| formula | symmetry | system | theory | result |
|---|---|---|---|---|
| Sr3B2S6 | C2/c | - | r2SCAN meta-GGA | energy separation to the next conduction band at the CBM 0.08 eV; minimum VB1–VB2 splitting over states near the VBM 0.04 eV; effective hole mass mh* along the direction of smallest mass 0.76 m0; abs(Ev↑ − Ev↓) 0.00 eV; splitting between the top two valence bands at the VBM 0.31 eV |
| ZrGe2 | Cmcm | (130) surface | r2SCAN+rVV10 | work function Φ 4.2 eV |
| tetragonal SrAg6Si2 | P4/mmm | - | r2SCAN+rVV10 | modulus of rigidity 35 GPa; elastic modulus 93 GPa |
| BaMnGaF7 | C2/c | - | r2SCAN+U | max. atomic moment 4.24 μB; saturation magnetisation μ_0M_s 0.00 T; magnetic energy difference ΔE = E_other − EFM (lowest-energy other order) -6 meV per magnetic atom |